Calculated properties

When an unsupported 8-cation-layer (011) slab cleaved from ferroelectric o-Hf0.5Zr0.5O2 (Pca21) (polar c axis, alternating Hf and Zr planes, 3 O adsorbed as peroxide on each surface per 37 Å² cell) is calculated with r2SCAN+rVV10 (remark: not checked against measurements), the ECoN in cation layer 7 (numbered from the positive face of the polarization) is 6.7 and the ECoN in cation layer 8 (numbered from the positive face of the polarization) is 7.3.